compound, space group, system, functional, mean tensile surface stress (τ_11 + τ_22)/2 [N/m]
CsNH2SO3 (cesium sulfamate), P21/c, "(10-2) slab, top layer a half-occupied layer of H, then N, a half-occupied layer of H and O", DFT-r2SCAN, 0.1
Cu4Si, I4/m, "(101) surface, ending in Cu over Cu and Si", DFT-r2SCAN, 1.5
scheelite-type potassium pertechnetate, -, "(101) slab, top layer K, then O", DFT-r2SCAN, 0.0
Li2In intermetallic, Cmcm, "(001) slab, top layer Li2In, then Li2In", DFT-r2SCAN, 0.3